First-principles data

Q: What does r²SCAN on HSE06 geometries give for the V_Zn-Ag_Zn associate in wurtzite ZnO (space group P6_3mc) (charge state 0, total spin 1/2, point group approx. Cs)?
A: The integrated spin density summed over all Ag sites is 0.00 electrons, the integrated spin density summed over all O sites is 0.93 electrons and the integrated spin density summed over all Zn sites is 0.07 electrons.

Task: estimate the r²SCAN ΔSCF result for an O atom (of a hydroxyl; neighbours Zn at 1.93 Å (which has 4 O), Zn at 1.97 Å (3 O); H at 0.971 Å; 0.97 Å from the defect) at interstitial H (charge -1; as a hydroxyl; nearest metals Zn at 2.4 Å, Zn at 2.5 Å, Zn at 2.6 Å, Zn at 2.6 Å and Ga at 3.2 Å) in gallium zinc oxide (amorphous, 1 Ga per 2 Zn) (remark: a learned potential made the glass; metals trap two of the electrons, and in HSE06 such forms are almost never as stable as charge +1; includes a lasting rearrangement of the glass; without the cell's charged background, about 0.2 eV higher per unit of positive charge).
Answer: O 1s core-level shift (CLS) from the mean O binding energy in the pristine film 0.86 eV